Crystal & Space group & Case & Theory & Remark & Result \\
\hline
(100) AgCaSr surface & I4mm, #107 & 9.5 Å thin film & PBEsol & - & vacuum work function 3.1 eV \\
GaPt₂Mg₄Si & P-6m2, #187 & neutral Pt-on-Ga antisite defect, periodic cell with 32 atoms & PBEsol & doubtful & density of electronic states g(E) within roughly 0.4 eV on either side of the Fermi level 0.282 states/eV per atom \\